Calculated properties

We ran r2SCAN on zinc on the ruthenium sublattice at the γus configuration for (0001) slip by 1/3[11̄00] in Ru (P6₃/mmc, No. 194) and found that its net atomic charge of Zn from Bader analysis, site nearest the fault plane is 0.30 e, its dNN(Zn), site closest to fault plane is 2.635 Å, its Bader charge of Zn far from the fault is 0.32 e, its Zn nearest-neighbour distance far from the fault plane is 2.671 Å and its relaxation volume far from the fault is 0.2 Å³.
We ran r2SCAN on wurtzite GaN doped with 33.3% Gd on the cation sites (fully relaxed, single Ga₃₂Gd₁₆N₄₈ SQS, single domain) (remark: not checked against measurements) and found that its elastic tensor component C11 is 224 GPa, its elastic tensor component C12 is 119 GPa, its elastic tensor component C13 is 113 GPa, its elastic tensor component C33 is 222 GPa and its elastic tensor component C44 is 57 GPa.